Within HSE06 on r2SCAN+rVV10 geometries, monolayer H-MoTe2 on a polar monolayer of α-In2Se3-type Ga2S3 (1×1 on 1×1 cells, the polar layer strained to fit, the polar layer's dipole towards H-MoTe2, which lies on its fourfold side) (remark: not checked against measurements) is found to have a VBM at K relative to the vacuum level above of -5.214 eV, a layer-resolved VBM weight (layer 1, numbered bottom to top) of 0.00 %, a layer-resolved VBM weight (layer 2, numbered bottom to top) of 100 %, a K-valley conduction band edge Ec relative to the vacuum level on the upper side of -3.686 eV, a layer 1 contribution to the CBM (layers counted from the bottom) of 0.00 % and a layer 2 contribution to the CBM (layers counted from the bottom) of 100 %.
a bilayer of H-MoSTe (S-Mo-Te from the bottom) on WSe2 in AbA CaC stacking (sites lettered from the bottom, anions in capitals, strained to a common lattice) was studied in r2SCAN+rVV10 (remark: not checked against measurements), where its VBM at Γ relative to the vacuum level above equals -3.763 eV, its layer-resolved VBM weight (layer 1, numbered bottom to top) equals 68 %, its layer-resolved VBM weight (layer 2, numbered bottom to top) equals 32 %, its CBM at 0.56 of Γ→K vs. vacuum (top surface) equals -3.331 eV, its layer 1 contribution to the CBM (layers counted from the bottom) equals 2 % and its layer 2 contribution to the CBM (layers counted from the bottom) equals 98 %.
Within rev-vdW-DF2 with spin-orbit coupling, an antiparallel bilayer of PtSe2 in AbC AcB stacking (under a vertical pressure of 8 GPa, sites lettered from the bottom, anions in capitals) (remark: not checked against measurements) is found to have a valence-band maximum (VBM) energy referenced to the upper vacuum level, at a fraction 0.21 of the path from Γ to K of -4.885 eV, a layer-resolved VBM weight (layer 1, numbered bottom to top) of 54 %, a layer-resolved VBM weight (layer 2, numbered bottom to top) of 46 %, a CB minimum w.r.t. the vacuum above the top surface (k at 0.50 of Γ→M) of -4.670 eV, a layer 1 contribution to the CBM (layers counted from the bottom) of 44 % and a layer 2 contribution to the CBM (layers counted from the bottom) of 56 %.
Within r2SCAN+rVV10, a 4-layer stack of H-MoTe2 in AbA BaB AcA CaC stacking (sites lettered from the bottom, anions in capitals) (remark: not checked against measurements) is found to have a VBM at Γ relative to the vacuum level above of -5.012 eV, a layer-resolved VBM weight (layer 1, numbered bottom to top) of 4 %, a layer-resolved VBM weight (layer 2, numbered bottom to top) of 26 %, a layer-resolved VBM weight (layer 3, numbered bottom to top) of 51 %, a layer-resolved VBM weight (layer 4, numbered bottom to top) of 19 % and a CBM at 0.60 of Γ→K vs. vacuum (top surface) of -4.019 eV.
an antiparallel bilayer of HfSe2 in AbC AcB stacking (under a vertical pressure of 4 GPa, sites lettered from the bottom, anions in capitals) was studied in optB86b-vdW (remark: not checked against measurements), where its Ev vs. top-surface vacuum level equals -5.534 eV and its conduction band edge Ec relative to the vacuum level on the upper side equals -5.118 eV.
a 5-layer stack of WSe2 in AbA CaC AcA CaC AcA stacking (sites lettered from the bottom, anions in capitals) was studied in DFT-LDA (remark: not checked against measurements), where its Ev vs. top-surface vacuum level equals -5.066 eV and its conduction band edge Ec relative to the vacuum level on the upper side equals -4.123 eV.
Within HSE06 on r2SCAN+rVV10 geometries, monolayer MoS2 supported by a polar CuInP2S6 monolayer (2×2/1×1 stacking, polar layer strained to match, polarization pointing toward MoS2 on its Cu side) (remark: not checked against measurements) is found to have a valence band maximum relative to the vacuum above (at Γ in the supercell's folded zone) of -6.369 eV, a layer-resolved VBM weight (layer 1, numbered bottom to top) of 4 %, a layer-resolved VBM weight (layer 2, numbered bottom to top) of 96 %, a conduction-band minimum (CBM) at Γ in the folded zone, measured from the upper vacuum level of -4.285 eV, a layer 1 contribution to the CBM (layers counted from the bottom) of 97 % and a layer 2 contribution to the CBM (layers counted from the bottom) of 3 %.
a stack of α-In2Se3-type In2S3 (fourfold side down), α-In2Se3-type In2S3 (fourfold side up) and α-In2Se3-type In2S3 (fourfold side down) (bottom to top) in AbBcA BcAaB AbBcA stacking (site order: bottom to top, uppercase = anion) was studied in r2SCAN+rVV10 (remark: not checked against measurements), where its valence-band maximum (VBM) energy referenced to the upper vacuum level, at a fraction 0.39 of the path from Γ to K equals -7.297 eV, its layer-resolved VBM weight (layer 1, numbered bottom to top) equals 50 %, its layer-resolved VBM weight (layer 2, numbered bottom to top) equals 50 %, its layer-resolved VBM weight (layer 3, numbered bottom to top) equals 0.00 %, its energy of the conduction band bottom at the zone centre with the top-side vacuum level set to zero equals -6.022 eV and its layer 1 contribution to the CBM (layers counted from the bottom) equals 11 %.
an antiparallel bilayer of MoS2 in AbA CbC stacking (site order: bottom to top, uppercase = anion) was studied in DFT-LDA (remark: not checked against measurements), where its Ev vs. top-surface vacuum level equals -5.692 eV and its conduction band edge Ec relative to the vacuum level on the upper side equals -4.411 eV.
monolayer WS2 supported by a polar CuBiP2S6 monolayer (2×2/1×1 stacking, polar layer strained to match, polarization pointing toward WS2 on its Cu side) was studied in optB86b-vdW (remark: not checked against measurements), where its Ev vs. top-surface vacuum level equals -5.866 eV and its conduction band edge Ec relative to the vacuum level on the upper side equals -4.138 eV.
Within rev-vdW-DF2 with spin-orbit coupling, an antiparallel-stacked heterobilayer of PtSe2 atop GaSe with the stacking sequence AbbA BaC (sites labeled bottom to top, uppercase for anions and lowercase for cations, strained to the same lattice parameter) (remark: not checked against measurements) is found to have a valence-band maximum (VBM) energy referenced to the upper vacuum level, at a fraction 0.25 of the path from Γ to K of -5.584 eV, a layer-resolved VBM weight (layer 1, numbered bottom to top) of 33 %, a layer-resolved VBM weight (layer 2, numbered bottom to top) of 67 %, a CB minimum w.r.t. the vacuum above the top surface (k at 0.48 of Γ→M) of -4.560 eV, a layer 1 contribution to the CBM (layers counted from the bottom) of 6 % and a layer 2 contribution to the CBM (layers counted from the bottom) of 94 %.
Within r2SCAN+rVV10, the SnS monolayer (SnS structure type) (+4% strain in the AC direction, ZZ lattice constant fixed, relaxed from a polar geometry) (remark: not checked against measurements) is found to have a VBM at Γ relative to the vacuum level above of -5.067 eV and a CBM at 0.80 of Γ→Y vs. vacuum (top surface) of -3.151 eV.
the SnS-type SnSe monolayer (-2% strain in the ZZ direction, AC lattice constant fixed, relaxed from a polar geometry) was studied in r2SCAN+rVV10 (remark: not checked against measurements), where its valence band maximum relative to the vacuum above (at 0.78 of the way from Γ to X) equals -4.525 eV and its CBM at 0.80 of Γ→Y vs. vacuum (top surface) equals -3.319 eV.
an AbbA BccB-stacked parallel InSe bilayer (compressive normal stress of 8 GPa across the layers, letters run bottom to top, capital letters denote anions) was studied in rev-vdW-DF2 (remark: not checked against measurements), where its Ev vs. top-surface vacuum level equals -5.548 eV and its conduction band edge Ec relative to the vacuum level on the upper side equals -4.869 eV.
Within PBEsol with spin-orbit coupling, the SnS-type GeSe monolayer (ε_biaxial = -1%, optimised from a polar initial guess) (remark: not checked against measurements) is found to have a valence band maximum relative to the vacuum above (at 0.80 of the way from Γ to X) of -4.131 eV and a CBM at 0.81 of Γ→Y vs. vacuum (top surface) of -3.468 eV.
Within HSE06 on r2SCAN+rVV10 geometries, 1L WSSe (S-W-Se, S side down) on 1L MoSe2 in the AbA BcB configuration (sites labeled bottom to top, uppercase for anions and lowercase for cations, strained to the same lattice parameter) (remark: not checked against measurements) is found to have a VBM at Γ relative to the vacuum level above of -4.933 eV, a layer-resolved VBM weight (layer 1, numbered bottom to top) of 47 %, a layer-resolved VBM weight (layer 2, numbered bottom to top) of 53 %, a K-valley conduction band edge Ec relative to the vacuum level on the upper side of -3.446 eV, a layer 1 contribution to the CBM (layers counted from the bottom) of 0.00 % and a layer 2 contribution to the CBM (layers counted from the bottom) of 100 %.
Within rev-vdW-DF2 with spin-orbit coupling, a 3-layer stack of MoSi2N4 in AbBcBbA BcCaCcB CbBaBbC stacking (site order: bottom to top, uppercase = anion) (remark: not checked against measurements) is found to have a VBM at Γ relative to the vacuum level above of -5.430 eV, a layer-resolved VBM weight (layer 1, numbered bottom to top) of 87 %, a layer-resolved VBM weight (layer 2, numbered bottom to top) of 12 %, a layer-resolved VBM weight (layer 3, numbered bottom to top) of 1 %, a K-valley conduction band edge Ec relative to the vacuum level on the upper side of -3.836 eV and a layer 1 contribution to the CBM (layers counted from the bottom) of 0.00 %.
monolayer MoS2 supported by a polar CuGaP2Se6 monolayer (2x2 on 1x1, misfit strain in the polar layer, its P away from MoS2, Cu-free side at the interface) was studied in rev-vdW-DF2 with spin-orbit coupling (remark: not checked against measurements), where its valence band maximum relative to the vacuum above (at Γ in the supercell's folded zone) equals -5.864 eV, its layer-resolved VBM weight (layer 1, numbered bottom to top) equals 100 %, its layer-resolved VBM weight (layer 2, numbered bottom to top) equals 0.00 %, its conduction-band minimum (CBM) at Γ in the folded zone, measured from the upper vacuum level equals -5.035 eV, its layer 1 contribution to the CBM (layers counted from the bottom) equals 95 % and its layer 2 contribution to the CBM (layers counted from the bottom) equals 5 %.
ML CuInP2S6 (CuInP2S6 prototype) (Pup state at a biaxial strain of +2%, relaxed from a polar geometry) was studied in HSE06 on r2SCAN+rVV10 geometries (remark: not checked against measurements), where its VBM at K relative to the vacuum level above equals -6.596 eV and its energy of the conduction band bottom at the zone centre with the top-side vacuum level set to zero equals -3.993 eV.
the MgCl2 (top)/H-MoTe2 (bottom) bilayer with antiparallel alignment and AbA BaC stacking (sites labeled bottom to top, uppercase for anions and lowercase for cations, strained to the same lattice parameter) was studied in rev-vdW-DF2 (remark: not checked against measurements), where its Ev vs. top-surface vacuum level equals -4.968 eV and its conduction band edge Ec relative to the vacuum level on the upper side equals -3.900 eV.
Within r2SCAN+rVV10, a 5-layer stack of WS2 in AbA BaB AcA CbC BcB stacking (sites lettered from the bottom, anions in capitals) (remark: not checked against measurements) is found to have a VBM at Γ relative to the vacuum level above of -5.366 eV, a layer-resolved VBM weight (layer 1, numbered bottom to top) of 2 %, a layer-resolved VBM weight (layer 2, numbered bottom to top) of 12 %, a layer-resolved VBM weight (layer 3, numbered bottom to top) of 35 %, a layer-resolved VBM weight (layer 4, numbered bottom to top) of 40 % and a layer-resolved VBM weight (layer 5, numbered bottom to top) of 11 %.
an α-In2Se3-type monolayer of In2Se3 (at -4% biaxial strain, relaxed from a polar start, fourfold metal below and sixfold above) was studied in GGA-PBEsol (remark: not checked against measurements; another form is lower than the polar one), where its Ev vs. top-surface vacuum level equals -6.017 eV and its conduction band edge Ec relative to the vacuum level on the upper side equals -5.222 eV.
Within rev-vdW-DF2, a 5-layer stack of BN in Ab Bc Ab Ca Ac stacking (site order: bottom to top, uppercase = anion) (remark: not checked against measurements) is found to have an Ev vs. top-surface vacuum level of -6.040 eV and a conduction band edge Ec relative to the vacuum level on the upper side of -1.912 eV.
a bilayer of PtSSe (S-Pt-Se from the bottom) on H-MoTe2 in AbA BcA stacking (sites labeled bottom to top, uppercase for anions and lowercase for cations, strained to the same lattice parameter) was studied in DFT-LDA (remark: not checked against measurements), where its Ev vs. top-surface vacuum level equals -4.834 eV and its conduction band edge Ec relative to the vacuum level on the upper side equals -4.344 eV.